Formula & System & Functional & E(ε) − E(0) [meV/atom] & σ2D (uniaxial, tensile positive) [N/m] \\
\hline
Ti4SeS7 & sheet, +1.5% uniaxial strain along a shortest lattice vector & MACE-MPA-0 (machine-learned potential) & 1.902 & 1.175 \\